At the DFT-HSE06 level, Cu2InAlSe3S in No. 1 shows a magnetization M of 0.00 μB/atom.
At the r2SCAN+rVV10 level, Li4Pd2Sn in P1 shows a formation enthalpy of -0.43 eV/atom.
At the DFT-HSE06 level, Cs3Ca2Cl7 in No. 139 shows a calculated bandgap of 6.61 eV.
According to DFT (LDA), NbCrAl in Amm2 has an average volume per atom of 14.1 Å3/atom.
At the r2SCAN+rVV10 level, wurtzite GaAs in P63mc shows a degree of flatness of the equilibrium particle shape of 1, a percentage of total facet area from the dominant form in the equilibrium morphology of 41 % and a weighted surface energy of the Wulff shape of 0.828 J m-2. In the lab, GaAs (zinc-blende, F-43m) shows a surface energy of 0.86 J/m² ((110) face).
According to DFT-r2SCAN, RbCu2VS4 in No. 40 has a conduction-band density of states effective mass of 7.06 m_e, a valence-band DOS effective mass of 2.87 m_e, a minimum interband spacing to the next-higher band over near-edge electron states of 0.00 eV, a m*e along the lightest axis of 2.67 m_e, an electron effective mass in the heaviest direction of 13.62 m_e and an absolute CBM offset between spin channels of 0.00 eV.
According to r2SCAN+rVV10, calibrated, AgCuSnTe3 in No. 11 (element: Sn) has an isomer shift δ(¹¹⁹Sn) of 2.92 mm/s.
According to DFT-r2SCAN, RhAl2 in No. 227 has a density ρ of 5.84 g/cm3, an energy above the convex hull of competing phases of 33 meV per atom, a cohesion energy of 5.05 eV/atom and a DOS at EF of 0.37 per eV per atom.
At the PBE0 level, Ca7ScF16 in No. 225 (remark: the magnetic order is undecided) shows a largest site-resolved magnetic moment of 0.67 μ_B, a μ0M of 0.04 T and an energy of the lowest non-ferromagnetic order relative to the ferromagnetic state of 0.0 meV per magnetic atom.
At the r2SCAN+rVV10 level, Lu4GaS3 in I4/mmm shows an average volume per atom of 20.3 Å3/atom.
According to DFT-r2SCAN, the (114) face of Ti4GaSi7 in No. 119 has a γ_surf of 1.77 J m-2.
At the DFT-r2SCAN level, Hf2TiN in No. 166 shows an average volume per atom of 16.3 Å3/atom.
According to DFT-r2SCAN, Ba2Au3Pb5 in No. 72 has a magnetization M of 0.00 μB/atom.
According to DFT-PBEsol, Ti4GeSi3 in P21/m has a formation enthalpy of -0.80 eV/atom.
According to DFT-r2SCAN, Co4Pd3 in No. 139 has a largest site-resolved magnetic moment of 2.09 μ_B, a μ0M of 1.14 T, a magnitude of the spin polarization at the Fermi level of 62 % and an energy of the lowest non-ferromagnetic order relative to the ferromagnetic state of 10 meV per magnetic atom.
At the DFT-r2SCAN level, GeSi2O6 in No. 15 shows an elongation ratio of the Wulff shape of 1.59, a degree of flatness of the equilibrium particle shape of 1.93, a percentage of total facet area from the dominant form in the equilibrium morphology of 80 %, a weighted surface energy of the Wulff shape of 0.88 J m-2 and an energy of formation for a particle 5 nanometres in size of -2.449 eV/atom.
At the DFT-r2SCAN level, interstitial H in Mo5B3 in I4/mcm shows a binding energy of an extra hydrogen atom to the host lattice of -0.32 eV, a ΔV on adding one H atom of 2.2 Å³ and a change in total magnetization of the cell upon insertion of one H atom of 0.00 μ_B.
According to DFT-r2SCAN, Hf2Zr8ZnSb5 in I422 has a density ρ of 8.46 g/cm3, an energy above the convex hull of competing phases of 3 meV per atom, a cohesion energy of 5.25 eV/atom and a DOS at EF of 0.62 per eV per atom.
According to DFT-r2SCAN, the (001) face of HgGe2O5 in No. 2 (remark: may be polar) has a γ_surf of 1.70 J m-2.
According to DFT-r2SCAN, Li4La3Au4 in No. 71 has a minimum site-exchange energy of two unlike atoms of 0.92 eV.
According to r2SCANh, HgZn31O16Se16 in C2 has a magnetization M of 0.00 μB/atom.
At the DFT-r2SCAN level, the (010) face of Ga2AlN3 in No. 44 shows a semi-local DFT electron affinity (EA) of 3.27 eV and a semi-local DFT ionization potential (IP) of 6.23 eV.
At the DFT-r2SCAN level, Zr15NbO32 in No. 23 (remark: the magnetic order is undecided) shows a largest site-resolved magnetic moment of 0.47 μ_B, a μ0M of 0.02 T and an energy of the lowest non-ferromagnetic order relative to the ferromagnetic state of 0.0 meV per magnetic atom.
According to r2SCAN, against HSE06's band edges, interstitial S in zinc-blende GaN in F-43m has a donor level below the CBM of 1.84 eV and an ionization energy of the deepest defect level, measured from the nearer band edge of 1.16 eV.